Simulation summary

## Li4Mn3SbP4O16 (No. 1)
DFT-HSE06 results
calculated minimum direct energy gap: 3.38 eV
calculated fundamental gap including spin–orbit effects: 2.23 eV